Simulation summary

transformation of Si(OH)₂(NH₂)₂ plus H₂O into NH₃ plus Si(OH)₃(NH₂) under aqueous conditions, in pure water, 1 M undissociated molecules, continuum solvation only by ωB97M-V/C-PCM//B3LYP-D4 (remark: checked against only a few measurements) -> Gibbs energy of reaction at 25 °C -53.0 kJ/mol
aluminum nitride, substitutional Mg on the Al site (MgAl) by DD-RSH-CAM (remark: this method missed its lab check on levels) -> emission width at 300 K (electron capture at charge 0) 0.65 eV
Al₂O₃(0001) (α phase, fluorinated, bridging F: 15.3 nm⁻²) by r²SCAN ΔSCF on r²SCAN+rVV10 geometries (remark: its lab check passed, but had no case like this) -> core-level O 1s binding energy (interior line, about 3 Å deep, from the vacuum level, calibrated to one measured line) 538.25 eV
GdScO3 (Pnma) by HSE06 on r²SCAN+rVV10 geometries (remark: 4f levels left out) -> theoretical band gap 6.3 eV
amorphous InGaZnO_x (In/Ga/Zn molar ratio 2/1/1), O atom (neighbours In at 2.09 Å (which has 5 O), In at 2.13 Å (4 O), In at 2.29 Å (6 O), In at 2.30 Å (6 O); 2.55 Å from the defect) at an O vacancy (charge +2; the missing O was bonded to 3 In; nearest metals In at 2.2 Å, In at 2.5 Å, Ga at 2.7 Å, Zn at 2.7 Å and Zn at 2.8 Å) by r²SCAN ΔSCF (remark: not checked against measurements; a learned potential made the glass; includes a lasting rearrangement of the glass; without the cell's charged background, about 0.2 eV higher per unit of positive charge) -> core-level O 1s binding-energy shift (relative to its element's mean in the defect-free film) 0.58 eV
the gas-phase dissociative ionization e⁻ + W(CF3)F5 → W(CF3)F4⁺ (rearranged) + F + 2 e⁻ by ωB97M-V//ωB97X-D3(BJ) (remark: not checked against measurements) -> thermochemical threshold energy at 0 K 13.39 eV
the reaction NiCp2(g) + 2 SiH3Cl(g) → NiSi(s) + 2 CpH(g) + SiCl2(g) + 2 H2(g) by RPBE//rev-vdW-DF2 (remark: this method missed its lab check, putting depositions too far uphill) -> electronic reaction energy -0.61 eV, reaction free energy with each gas at 1 bar (200 °C) -1.80 eV, reaction free energy with each gas at 1 bar (300 °C) -2.05 eV, reaction free energy with each gas at 1 bar (400 °C) -2.29 eV
SiF* + H* → HF* + Si* on Ir(111) by harmonic transition-state theory on r²SCAN+rVV10//rev-vdW-DF2 (remark: the same calculation in rev-vdW-DF2 missed its lab check on barriers) -> log10 of the forward rate constant in s⁻¹ (200 °C, per site at unit coverages) -13.7, log10 of the forward rate constant in s⁻¹ (300 °C, per site at unit coverages) -9.0, log10 of the forward rate constant in s⁻¹ (400 °C, per site at unit coverages) -5.7, log10 of the backward rate constant in s⁻¹ (300 °C, per site at unit coverages) 9.9
oxygen vacancy in amorphous InGaZnO₄ (cooling rate 270 K/ps), 168-atom cell, configuration 1 by HSE06 + transition-state theory with r²SCAN prefactors (remark: a learned potential made the glass; not checked against measurements; the highest saddle's energy is only estimated; corrected for the glass's own relaxation) -> log10 of the defect's diffusivity in cm²/s (charge +2, at 100 °C) -22.2, log10 of the defect's diffusivity in cm²/s (charge +2, at 200 °C) -17.5, log10 of the defect's diffusivity in cm²/s (charge +2, at 300 °C) -14.5, log10 of the defect's diffusivity in cm²/s (charge +2, at 400 °C) -12.4
Co(0001) (clean surface), ordered monolayer of the sulfonic acid C8H18O3S (R-SO3H → RSO3* + ½ H2, R = octyl), molecules packed at 3.17 per nm², 1 to a cell by optB88-vdW on rev-vdW-DF2 geometries (remark: not checked against measurements) -> reaction energy per molecule (from the uncoated surface and the gas, negative if favourable) -2.21 eV
an isolated pair of neutral V and Br atoms, lowest electronic state found, spin-unrestricted by scalar-relativistic MP2 (remark: unlike r2SCAN's) -> net number of unpaired spins (1 Å apart) 0.00, net number of unpaired spins (1.2 Å apart) 2, net number of unpaired spins (1.3 Å apart) 2, net number of unpaired spins (1.4 Å apart) 2, net number of unpaired spins (1.5 Å apart) 2
CuAu-I ordered InGaAs2 (P-4m2), Zn migration by the interstitial mechanism, an ordered alloy, path: the lowest for long-range travel within one plane, charge +2 by HSE06 (remark: not checked against measurements) -> migration barrier 0.73 eV
an isolated pair of neutral Ca and Ni atoms, lowest electronic state found, relative to the separate atoms by scalar-relativistic LDA (remark: not checked against measurements) -> interaction energy (0.5 Å apart) 1040.7 eV, interaction energy (0.6 Å apart) 540.0 eV, interaction energy (0.7 Å apart) 290.4 eV, interaction energy (0.8 Å apart) 165.1 eV, interaction energy (0.9 Å apart) 97.84 eV, interaction energy (1 Å apart) 58.60 eV
bixbyite indium(III) oxide (No. 206), substitutional Zn on the In site (ZnIn), charge +1, spin 1, on the In site with 6 O at a mean 2.19 Å, about C2 symmetry, nucleus: In with 6 O at 2.12 to 2.27 Å, 2.27 Å from the atom with the most spin, mean of 2 alike by DD-PBE0 on HSE06 geometries (remark: a lower, rearranged state exists; the isotropic part lacks core polarization) -> isotropic ¹¹⁵In hyperfine coupling a -26.1 MHz, axial ¹¹⁵In hyperfine coupling b (A∥ = a + 2b) -1.04 MHz
amorphous SiO₂ surface with OH at an areal density of 4.1 nm⁻², Si atom (in Cl2Si; bonded to 2 Cl, and to O and Si of the surface) of reacted SiCl2 (inserted into a surface Si-O bond), surface concentration Γ = 0.69 nm⁻² by PBEsol ΔSCF on r²SCAN+rVV10 geometries (remark: its lab check passed, but had no case like this; one small patch, and a learned potential made the glass; the surface is metastable, as it has a lower form; other products may be lower) -> core-level Si 2p3/2 binding energy (from the vacuum level of the adsorbate-free surface, calibrated to one measured line) 108.30 eV, core-level Si 2p3/2 binding-energy shift (relative to the substrate's own line) -0.29 eV
SiH3SiH2 adsorbed on Si-terminated Mo5Si3(110) by r²SCAN+rVV10//rev-vdW-DF2 (remark: the same calculation in rev-vdW-DF2 missed its lab check) -> formation energy (against SiH4(g) and H2(g)) -1.46 eV
dissociation step *CCN → *CN + *C on the (101̄5) facet of Ru by rev-vdW-DF2 (remark: not checked against measurements) -> reaction energy (each species adsorbed separately) -0.79 eV
bilayer of α-In2Se3 (fourfold side down) in AbBcA CaAbC stacking, stacking notation starts at the bottom, capitals mark anions by r²SCAN+rVV10 (remark: not checked against measurements; rough, as the gap is nearly or fully closed; a layer's own planes slip at some shifts, so it may keep its form only by symmetry) -> energy relative to AbBcA BcCaB stacking 2.34 meV per unit cell, electrostatic potential step (vacuum above minus below) -2496.6 mV, electron transfer from the lower layer to the upper -4.84 ×10¹² cm⁻²
TiP-type zirconium monophosphide by rev-vdW-DF2 -> energy of a Fm-3m structure above this one 0.043 eV/atom
gas-phase electron-impact dissociative ionization e + WO₂F → WOF⁺ + O + 2e by CCSD(T)//ωB97X-D3(BJ) (remark: not checked against measurements; some of this molecule's thresholds have a large triples correction) -> thermochemical threshold energy at 0 K 15.94 eV
bare monoclinic HfO2(-111), reaction Hf* + 2 B(CH3)3(g) → [2 B in Hf's place, with 2 CH3 adsorbed]* + Hf(CH3)4(g) at a top Hf atom (originally bonded to 6 O), 1.31 nm² cell by rev-vdW-DF2//r²SCAN+rVV10 (remark: not checked against measurements) -> reaction energy of the conversion 3.48 eV
orthorhombic molybdenum monoboride by r²SCAN + SOC + Boltzmann transport (remark: the same calculation in r2SCAN missed its lab check) -> electron mean free path at 295 K, as ρλ over the phonon-limited resistivity (along a) 5.69 nm, electron mean free path at 295 K, as ρλ over the phonon-limited resistivity (along b) 6.32 nm, electron mean free path at 295 K, as ρλ over the phonon-limited resistivity (along c) 5.37 nm, current-weighted electron mean free path at 295 K (along a) 6.17 nm, current-weighted electron mean free path at 295 K (along b) 7.05 nm, current-weighted electron mean free path at 295 K (along c) 6.37 nm
amorphous Ga₂O₃, O atom (bonded to 3 Ga; to 4 Ga without the defect; 2.63 Å from the defect) at an O vacancy (charge +2; the missing O was bonded to 3 Ga; nearest metals Ga at 2.1 Å, Ga at 2.4 Å, Ga at 3.0 Å, Ga at 3.2 Å and Ga at 3.5 Å) by r²SCAN (remark: such values missed their lab check; a learned potential made the glass; the structure isn't a minimum in HSE06; includes a lasting rearrangement of the glass) -> quadrupole coupling C_Q of ¹⁷O 6.32 MHz, field-gradient asymmetry η 0.54
a polycrystalline fcc Al interconnect line with no liner, trench twice as deep as wide, 295 K, diffuse walls, grains as long as the conductor is wide by r²SCAN + a Boltzmann-Landauer line model (remark: not checked against measurements; some of the line model's inputs missed their lab checks; the comparison may favor copper) -> ratio of its resistance to that of a Cu line with a 1 nm liner (10 nm wide trench) 0.784, ratio of its resistance to that of a Cu line with a 1 nm liner (20 nm wide trench) 1.00, ratio of its resistance to that of a Cu line with a 1 nm liner (50 nm wide trench) 1.16
half-Heusler MgNiBi by r²SCAN + Boltzmann transport (remark: this method missed its lab check) -> phonon-limited resistivity at 295 K 9.95 μΩ cm, phonon-limited resistivity at 373 K 12.8 μΩ cm, phonon-limited resistivity at 673 K 23.4 μΩ cm
copper dialuminide (No. 140), freestanding (110) thin film (t = 1.84 nm), 17 atomic planes, both surfaces truncated at the Al plane 1.35 Å above the next Al plane, current in the [11̄1̄] direction at 300 K by r²SCAN (remark: not checked against measurements) -> ballistic conductance per width (Fermi level shifted by -0.2 eV) 19.6 G₀/nm, ballistic conductance per width (Fermi level shifted by -0.1 eV) 18.7 G₀/nm, ballistic conductance per width (Fermi level shifted by +0.1 eV) 17.8 G₀/nm, ballistic conductance per width (Fermi level shifted by +0.2 eV) 17.1 G₀/nm
polar orthorhombic (Pca21) Hf0.5Zr0.5O2 with Sr on 6.25% of the cation sites and compensating vacancies on 3.12% of the O sites, (111) film at 0% biaxial strain, one quasi-random Hf15Zr15Sr2O62 cell, single domain, axis 1 the long one and 3 along the polarization as counted from fluorite by LDA (remark: not checked against measurements) -> elastic constant C11 373 GPa, elastic constant C22 354 GPa, elastic constant C33 355 GPa, elastic constant C23 122 GPa, elastic constant C13 128 GPa, elastic constant C12 154 GPa
Hf₀.₂₅Zr₀.₇₅O₂, tetragonal, S.G. P42/nmc, relaxed lattice parameters and positions (zero stress), one Zr₂₄Hf₈O₆₄ SQS, no configurational averaging by r²SCAN+rVV10 -> density 7.207 g/cm³, effective polar phonon frequency 195 cm-1
Si(110), with one H on each top Si atom, after adsorbing 4.8 HF per nm², 1.25 nm² cell by r²SCAN+rVV10 (remark: a rebuilt layer, which a real surface needn't reach; from a provisional projection) -> mean F-Si ICOHP (added F bonded to 1 Si) -8.72 eV, mean F-Si bond order ICOBI (added F bonded to 1 Si) 0.68
perovskite-type NaTaO₃, (001) thin film, +3% in-plane biaxial strain, Cc symmetry by r²SCAN+rVV10 (remark: not checked against measurements) -> strain energy relative to the stress-free cell 99.9 meV per formula unit, mean in-plane stress (positive if tensile) 7.3 GPa
bare (110) face of tungsten, reaction HfCl4 → HfCl4* (between the inhibitors) at a full inhibitor layer of (dimethylamino)trimethylsilane (bound by SiMe3(NMe2) → SiC5H14N* + ½ H2; 2.0 per nm²), 1.48 nm² surface unit cell, gas-phase pressure of 10 Pa by transition-state theory on r²SCAN+rVV10 (remark: not checked against measurements; from a constrained structure, not a true saddle; the inhibitors move aside, over an unknown barrier; the top may be a constrained point on the way into the layer; with estimated vibrations) -> log10 of the net rate per site in s⁻¹, ignoring competing reactions (150 °C) -0.1, log10 of the net rate per site in s⁻¹, ignoring competing reactions (250 °C) -0.2, log10 of the net rate per site in s⁻¹, ignoring competing reactions (350 °C) -0.3
gallium phosphide (No. 216), V_P at the (111) CTB (coherent twin boundary), ortho-twin, in the +1 charge state by r²SCAN (VASP) (remark: not checked against measurements; uncertain by about 0.005 eV from the potential step across the fault) -> segregation energy (on the site nearest the fault plane, negative if bound, from the side of the polar fault on which the guest's energy is lower) -0.014 eV, segregation energy (on the lowest site near the fault, negative if bound, from the side of the polar fault on which the guest's energy is lower) -0.049 eV